We ran LC-ωPBE-D3(BJ)/SMD//B3LYP-D4 on the aqueous cleavage of the Si-Si bond of SiF-Si across the dimer of a nine-atom cage cut from Si(100) and capped with H (a cluster model of silicon) by HF2⁻ (3 further explicit waters, etchant at 1 mol/L, associative path) (remark: this method missed its lab check; the change with temperature is unreliable) and found that its log10 of the Eyring rate per bond in s⁻¹ (80 °C, 1 mol/L of etchant) is -0.1.